{"formula": "LiYMg6", "sg": "P-43m", "xc": "r²SCAN", "remark": "the magnetic order is undecided", "site magnetic moment (max.) [Bohr magnetons]": 0.23, "magnetization [T]": 0.04, "absolute value of the spin polarization at EF [%]": 5, "energy gain of the FM state over the most stable alternative spin configuration [meV per magnetic atom]": -1}